Calculated properties

Q: What does LAK give for HfTiS2 in Imm2 (remark: doubtful: it includes the strain energy of another functional's geometry)?
A: The ΔH_mix relative to TiS (P6̄m2) and HfS (P6̄m2) is 7.404 meV/atom.